Calculated properties

Crystal & Case & Method & Remark & Result \\
\hline
(0001) surface of β-Si3N4 with NH2 and NH coverages of 6.0 and 6.0 nm⁻² & N atom (in C6H18HfN3; bonded to 2 C and Hf; accepting an H bond from N; one of 3 alike) of the adsorbed product of the step N-H* + HfCp(NMe2)3 → N-Hf(NMe2)3* + CpH, coverage 0.67 × 10¹⁴ cm⁻² & HSE06 ΔSCF on r2SCAN+rVV10 geometries & its lab check passed, but had no case like this; the product may have lower forms & N 1s core-electron binding energy (CEBE) from the adsorbate-free substrate's vacuum level on a scale anchored to one measured line 401.37 eV; N 1s core-level shift with respect to the substrate line 0.93 eV \\
pristine Ru(0001) & N atom (in C2H6N; bonded to 2 C, and to 2 Ru of the surface) of the adsorbed product of the step SiMe3* → SiMe2* + Me* (earlier: SiMe3(NMe2) dissociates at its bond to NMe2), coverage 0.99 × 10¹⁴ cm⁻² & PBEsol ΔSCF on r2SCAN+rVV10 geometries & its lab check passed, but had no case like this; the product may have lower forms & binding energy of the N 1s photoemission line (zero at the Fermi level, calibrated using one measured line) 398.69 eV \\
a-Al2O3 with OH coverage of 7.2 nm⁻² & N atom (bonded to 2 C and Si, and to Al of the surface) of intact adsorbed SiH(NMe2)3, coverage 0.90 × 10¹⁴ cm⁻² & HSE06 ΔSCF on r2SCAN+rVV10 geometries & its lab check passed, but had no case like this; one small patch, and a learned potential made the glass; the surface is metastable, as it has a lower form & N 1s core-electron binding energy (CEBE) from the adsorbate-free substrate's vacuum level on a scale anchored to one measured line 405.06 eV \\
(101) surface of α-cristobalite SiO2 with a single-silanol density of 4.9 nm⁻² & N atom (in C10H23MoN3; bonded to C and Mo; accepting an H bond from O; one of 2 alike) of the adsorbed product of the step O-Mo(NtBu)2(NMe2)* + O → O-Mo(NtBu)2(NMeCH2)* + OH (earlier: Mo(NtBu)2(NMe2)2 binds at O-H and loses NMe2 as HNMe2), coverage 0.61 × 10¹⁴ cm⁻² & PBEsol ΔSCF on r2SCAN+rVV10 geometries & its lab check passed, but had no case like this; the product may have lower forms & N 1s core-electron binding energy (CEBE) from the adsorbate-free substrate's vacuum level on a scale anchored to one measured line 402.89 eV \\
p(2×2)-O/Ir(111) (0.25 ML, fcc hollow) & N atom (bonded to 3 H, and to Ir of the surface) of intact adsorbed NH3, coverage 0.98 × 10¹⁴ cm⁻² & r2SCAN ΔSCF on r2SCAN+rVV10 geometries & - & binding energy of the N 1s photoemission line (zero at the Fermi level, calibrated using one measured line) 400.20 eV \\
a-InGaZnO4 with OH coverage of 6.9 nm⁻² & N atom (bonded to 2 C and Hf; one of 2 alike) of intact adsorbed HfCp(NMe2)3, coverage 0.86 × 10¹⁴ cm⁻² & HSE06 ΔSCF on r2SCAN+rVV10 geometries & its lab check passed, but had no case like this; one small patch, and a learned potential made the glass; the surface is metastable, as it has a lower form & N 1s core-electron binding energy (CEBE) from the adsorbate-free substrate's vacuum level on a scale anchored to one measured line 402.62 eV \\
amorphous HfO2 layer between (001)-oriented TiN electrodes with an additional 5.2 oxygen atoms per square nanometre & N atom (bonded to 5 Ti at 2.04 to 2.17 Å; in the electrode's outer plane) in a stack & PBEsol ΔSCF on r2SCAN geometries & atoms' shifts narrowly missed their lab check; one small model of the interface; the stack has a lower, rebuilt form & nitrogen 1s photoelectron binding energy E_b below the Fermi level, calibrated to one experimental reference line 396.64 eV; relative N 1s binding energy (mean line inside the electrode set to zero) -0.86 eV; initial-state (IS) term of the N 1s core-level shift (CLS) with the mean line inside the electrode set to zero -0.75 eV; screening part of the N 1s XPS chemical shift, measured from the mean peak position inside the electrode -0.11 eV \\
bare Mo(110) & N atom (in C4H12N2Sn; bonded to 2 C and Sn, and to Mo of the surface) of reacted Sn(NMe2)4 (split into C4H12N2Sn (on Mo) and 2 × C2H6N (on Mo)), coverage 0.89 per nm² & PBEsol ΔSCF on r2SCAN+rVV10 geometries & its lab check passed, but had no case like this; other products may be lower & binding energy of the N 1s photoemission line (zero at the Fermi level, calibrated using one measured line) 398.61 eV \\
a-HfO2 with OH coverage of 6.7 nm⁻² & N atom (bonded to 2 C and Sn, and to Hf of the surface) of intact adsorbed Sn(NMe2)4, coverage 0.84 × 10¹⁴ cm⁻² & HSE06 ΔSCF on r2SCAN+rVV10 geometries & its lab check passed, but had no case like this; one small patch, and a learned potential made the glass; at best metastable, as a reacted form is lower; a bond of the surface opens & N 1s core-electron binding energy (CEBE) from the adsorbate-free substrate's vacuum level on a scale anchored to one measured line 403.38 eV \\
pristine Cu(111) & N atom (in C2H6N; bonded to 2 C, and to 2 Cu of the surface) of the adsorbed product of the step SiMe3(NMe2) → SiMe3* + NMe2*, coverage 1.14 × 10¹⁴ cm⁻² & r2SCAN ΔSCF on r2SCAN+rVV10 geometries & its lab check passed, but had no case like this; the product may have lower forms & binding energy of the N 1s photoemission line (zero at the Fermi level, calibrated using one measured line) 397.62 eV \\
clean TiN(100) surface & N atom (bonded to H, C and N; donating an H bond to N) of intact adsorbed 1,2,4-triazole, coverage 0.86 × 10¹⁴ cm⁻² & r2SCAN ΔSCF on r2SCAN+rVV10 geometries & its lab check passed, but had no case like this & binding energy of the N 1s photoemission line (zero at the Fermi level, calibrated using one measured line) 401.83 eV; N 1s core-level shift with respect to the substrate line 4.61 eV; N 1s initial-state shift vs. the substrate line 3.78 eV; final-state term of ΔE_B(N 1s) relative to the substrate peak 0.83 eV \\